DFT results

- wurtzite GaN (No. 186), defect pair of Sc incorporated on the Ga sublattice and interstitial N, charge +1, spin 1, about Cs symmetry, nucleus: Sc with 6 N at 2.03 to 2.64 Å, part of the defect, 2.12 Å from the atom with the most spin: HSE (remark: transition-metal guests' couplings missed their lab check) principal ⁴⁵Sc hyperfine value (smallest in size) 16.2 MHz, principal ⁴⁵Sc hyperfine value (middle in size) 17.5 MHz, principal ⁴⁵Sc hyperfine value (largest in size) 26.2 MHz, core-polarization part of the isotropic ⁴⁵Sc hyperfine coupling -3.37 MHz